With DFT-PBEsol, we obtain for CaGa2 (10-10) in No. 194 (7.7 Å slab) a work function of 4.5 eV.

Calculations on FeB-type SiTi (001) (19.9 Å slab) with DFT-PBEsol yield a work function of 4.1 eV.

With DFT (r2SCAN), we obtain for hexagonal BiNa3 (0001) in No. 194 (8.4 Å slab) a work function of 3.9 eV.

With DFT-PBEsol, we obtain for AuNa2 (101) in No. 140 (6.6 Å slab) a work function of 2.7 eV.

With DFT-PBEsol, we obtain for HfNTi (010) in No. 65 (11.2 Å slab) a work function of 3.6 eV.

With DFT-PBEsol, we obtain for AsMn (100) in No. 62 (8.1 Å slab) a work function of 4.9 eV.

With DFT-PBEsol, we obtain for C2Hf3N (110) in No. 139 (9.1 Å slab) a work function of 3.4 eV.

With r2SCAN+D3(BJ), we obtain for Ag3P7Sn (010) in No. 11 (5.5 Å slab) a work function of 5.4 eV.